DFT results

Calculations on Pb2HfNbO6 [P4/mmm] (+2.4% biaxial strain in the (110) plane) with MACE-MPA-0 (machine-learned potential) yield a strain energy of 11.41 meV/atom and a half-trace of the in-plane stress tensor (compression negative) of 5.325 GPa.
With PBE, we obtain for MgO3Zn2 [Cmc21, No. 36] (+1.6% strain along [010], no Poisson relaxation) a strain energy of 1.662 meV/atom and a tension-positive uniaxial stress of 2.931 GPa.
Calculations on ordered In0.75Ga0.25P [P-43m, No. 215] (-2% biaxial strain parallel to (001)) with PET-OMat-S (machine-learned potential) yield a strain energy of 5.804 meV/atom and a half-trace of the in-plane stress tensor (compression negative) of -1.930 GPa.
With PBE+D4, we obtain for Cd5S3Se3Zn [P3m1, No. 156] (+0.5% biaxial strain parallel to (0001)) a strain energy of 0.352 meV/atom and a half-trace of the in-plane stress tensor (compression negative) of 0.405 GPa.
Calculations on La2Zr2O7 (lanthanum zirconium oxide) [Fd-3m, No. 227] (+1% strain along [111], no Poisson relaxation) with PBEsol yield a strain energy of 1.149 meV/atom and a tension-positive uniaxial stress of 2.869 GPa.
Calculations on KLaO6Ti2 [P4/mmm, No. 123] (-2% biaxial strain parallel to (001)) with PET-OMAD-S (machine-learned potential) yield a strain energy of 7.793 meV/atom and a half-trace of the in-plane stress tensor (compression negative) of -6.962 GPa.
With PBEsol, we obtain for AlGa2In3P6 [P3m1, No. 156] (-1.2% biaxial strain parallel to (0001)) a strain energy of 3.395 meV/atom and a half-trace of the in-plane stress tensor (compression negative) of -1.958 GPa.
With PET-MAD-S 1.6 (machine-learned potential), we obtain for Hf2Ni2Sn [P4/mbm] (+2.25% uniaxial strain along [100]) a strain energy of 3.278 meV/atom and a tension-positive uniaxial stress of 2.776 GPa.
With PET-MAD-S 1.6 (machine-learned potential), we obtain for ordered In0.75Ga0.25Se [I422, No. 97] (+1.2% biaxial strain parallel to (110)) a strain energy of 1.457 meV/atom and a half-trace of the in-plane stress tensor (compression negative) of 0.693 GPa.
With PET-OMAD-S+D3(BJ) (machine-learned potential), we obtain for Ga2ScAlO6 [P1] (+1.5% biaxial strain in the (100) plane, other dimensions held) a strain energy of 5.026 meV/atom and a half-trace of the in-plane stress tensor (compression negative) of 4.961 GPa.
Calculations on MoO8TaV [Cm, No. 8] (-2.25% biaxial strain parallel to (010)) with PBEsol yield a strain energy of 15.57 meV/atom and a half-trace of the in-plane stress tensor (compression negative) of -8.333 GPa.
With SevenNet-0 (machine-learned potential), we obtain for HfNW [P31m, No. 157] (+1.6% biaxial strain parallel to (11-20)) a strain energy of 6.684 meV/atom and a half-trace of the in-plane stress tensor (compression negative) of 4.792 GPa.
With r²SCAN, we obtain for CSi3Sn2 [P3m1, No. 156] (+4.5% biaxial strain parallel to (0001)) a strain energy of 44.98 meV/atom and a half-trace of the in-plane stress tensor (compression negative) of 7.085 GPa.
With PET-OMat-S (machine-learned potential), we obtain for GeSi3C3Sn [Pm] (-0.8% biaxial strain in the (010) plane) a strain energy of 1.482 meV/atom and a half-trace of the in-plane stress tensor (compression negative) of -2.110 GPa.
With rigid-ion Morse (force field), we obtain for Ca4O5Zn [I4/mmm, No. 139] (+1.5% uniaxial strain parallel to [001]) a strain energy of 2.115 meV/atom and a tension-positive uniaxial stress of 3.412 GPa.
Calculations on Cd2HgTe3 [P3m1, No. 156] (shear strain of +1.5% between the [1-100] and [11-20] directions) with Stillinger-Weber (force field) yield a strain energy of 0.454 meV/atom and a shearing stress (τ) of 0.288 GPa.
With PET-MAD-S 1.6 (machine-learned potential), we obtain for CuPt-type In0.5Al0.5P (-2.4% biaxial strain parallel to (0001)) a strain energy of 13.15 meV/atom and a half-trace of the in-plane stress tensor (compression negative) of -3.941 GPa.
With PBEsol, we obtain for a sheet of MgO2Pb (-3% equibiaxial in-plane strain) a strain energy of 22.62 meV/atom and an avg. in-plane σ_2D (tension > 0) of -3.151 N/m.
Calculations on VTiCN [R3m] (-1% uniaxial strain along [0001]) with GFN1-xTB (tight binding) yield a strain energy of 0.790 meV/atom and a tension-positive uniaxial stress of -2.664 GPa.
Calculations on TaW2MoN4 [P-3m1] (-1.6% biaxial strain in the (0001) plane) with MACE-MPA-0 (machine-learned potential) yield a strain energy of 14.84 meV/atom and a half-trace of the in-plane stress tensor (compression negative) of -15.23 GPa.
Calculations on ordered Sn0.25Si0.75C [P3m1, No. 156] (+2.25% biaxial strain parallel to (0001), zero out-of-plane strain) with GFN1-xTB (tight binding) yield a strain energy of 18.35 meV/atom and a half-trace of the in-plane stress tensor (compression negative) of 10.55 GPa.
With PET-OMat-S (machine-learned potential), we obtain for Ag5Eu [P6/mmm, No. 191] (+1% biaxial strain parallel to (0001), zero out-of-plane strain) a strain energy of 1.726 meV/atom and a half-trace of the in-plane stress tensor (compression negative) of 1.228 GPa.
With PBE, we obtain for Ag4AlO6V [F222, No. 22] (+2% uniaxial strain parallel to [010]) a strain energy of 0.671 meV/atom and a tension-positive uniaxial stress of 1.062 GPa.
With PET-OMat-S (machine-learned potential), we obtain for O4TiW [Cmmm, No. 65] (+2.4% strain along [001], no Poisson relaxation) (remark: doubtful: it relaxed to a cell whose proportions differ from the given one's by over 8%) a strain energy of 7.460 meV/atom and a tension-positive uniaxial stress of 8.462 GPa.